DFT results

PBEsol predicts that Ba₂CaSb₂Sr [P4̄m2] has a shear modulus (Hill average) of 8.72 GPa, a Young's modulus (Hill average) of 23.74 GPa, an elastic constant C11 of 39.82 GPa, an elastic constant C12 of 22.35 GPa, an elastic constant C13 of 19.70 GPa and an elastic constant C33 of 56.18 GPa.